Compound  Symmetry  experiment  Functional  Result
La₂IrGe₂  C2/m  -  DFT-r2SCAN  ΔH_f -0.90 eV atom⁻¹
BaAl₂Te₂Se₂  Cccm  -  DFT-r2SCAN  V/N 33.0 Å³ per atom
Ba₄Al₃Si₅  P6̄m2  -  r²SCAN+rVV10  bulk modulus B_0 53 GPa
Li₂BaSnTe₄  I4̄2m  -  the study of doping limits (r²SCAN, against HSE06's band edges)  n-type Fermi-level pinning position below the conduction band edge -0.029 eV; p-type doping limit above the VBM -0.05 eV
orthorhombic Sc₂W₃O₁₂  -  density 4.49 g/cm³  DFT-r2SCAN  D_calc 4.43 g cm⁻³; formation energy with respect to competing phases -8 meV per atom; atomization energy per atom 6.68 eV atom⁻¹
Ni₃Pd₄ (001)  C2/m  -  DFT-r2SCAN  surface energy 1.87 J/m^2
defect chalcopyrite CdIn2Te4  I-4  band gap 1.15 eV (293 K, indirect, unpolarized, optical absorption)  DFT-HSE06  calculated band gap E_g 1.67 eV
Ta₃MnFe₈ (112̄6)  R3m  -  DFT-r2SCAN  surface energy 2.78 J/m^2